Calculated properties

CuInO4Si (Imma, no. 74), Al substitutional on Si, substituted fraction x = 1/6 / r2SCAN+D3(BJ) / total spin magnetic moment of the cell: 1 Bohr magnetons / maximum local spin moment: 0.240 Bohr magnetons
Al2Ge2Sr3 (Immm, no. 71), (010) surface plane, 12.0 Å thick film / DFT-r2SCAN / average distance from each atom to its closest neighbor: 2.857 Å / film thickness measured between the outermost atomic centers: 10.14 Å / closest atom–atom distance: 2.504 Å
Al4AsGa2Sb5 (C2, no. 5), neutral Al-site vacancy (next to 4 Sb), 36 atoms per supercell, pure elements as reference / DFT-PBEsol / E_f: 2.26 eV
InAl4P2As3 (I-4m2) / DFT-r2SCAN / a: 4.014 Å / c: 28.44 Å